First-principles data

MgZn7Se8 (F-43m) by r2SCAN → highest phonon frequency 322 cm-1, highest longitudinal phonon frequency at gamma 320 cm-1, mean phonon frequency 159 cm-1, Debye temperature of the mean phonon frequency 305 K, widest phonon gap 65 cm-1, zero point energy 29.5 meV/atom
Ag2GaAlTe4 (I-4) by r2SCAN+rVV10 → highest phonon frequency 318 cm-1, highest longitudinal phonon frequency at gamma 316 cm-1, mean phonon frequency 131 cm-1, Debye temperature of the mean phonon frequency 251 K, widest phonon gap 87 cm-1, zero point energy 24.3 meV/atom
monoclinic CuMg5O6 (C2/m) by r2SCAN → highest phonon frequency 671 cm-1, highest longitudinal phonon frequency at gamma 671 cm-1, mean phonon frequency 378 cm-1, Debye temperature of the mean phonon frequency 725 K, widest phonon gap 0 cm-1, zero point energy 70.2 meV/atom
Rb3KTl4Cl8 (R-3m) by r2SCAN+rVV10 → highest phonon frequency 183 cm-1, highest longitudinal phonon frequency at gamma 183 cm-1, mean phonon frequency 88 cm-1, Debye temperature of the mean phonon frequency 169 K, widest phonon gap 0 cm-1, zero point energy 16.3 meV/atom
trigonal FePd2O6 (P-31m) by r2SCAN+rVV10 (remark: may be too low, without LO-TO splitting) → highest phonon frequency 608 cm-1
hexagonal Sr5V3O13 (P63/m) by r2SCAN → highest phonon frequency 909 cm-1, highest longitudinal phonon frequency at gamma 906 cm-1, mean phonon frequency 340 cm-1, Debye temperature of the mean phonon frequency 653 K, widest phonon gap 357 cm-1, zero point energy 63.3 meV/atom
BaCdSbF (P4/nmm) by r2SCAN+rVV10 → highest phonon frequency 309 cm-1, highest longitudinal phonon frequency at gamma 309 cm-1, mean phonon frequency 124 cm-1, Debye temperature of the mean phonon frequency 238 K, widest phonon gap 21 cm-1, zero point energy 23.1 meV/atom
orthorhombic Sr2BiAlSe5 (Cmc21) by r2SCAN+rVV10 → highest phonon frequency 411 cm-1, highest longitudinal phonon frequency at gamma 411 cm-1, mean phonon frequency 137 cm-1, Debye temperature of the mean phonon frequency 264 K, widest phonon gap 87 cm-1, zero point energy 25.6 meV/atom